Computed values

oxygen incorporated interstitially at the boundary between (131) twins in the C54 phase of TiSi2, 1.37 solute atoms per nm², axes named a < b < c; DFT-PBEsol (remark: not checked against measurements); segregation energy at the most favourable site relative to the corresponding bulk TiSi2 site, negative if bound -1.16 eV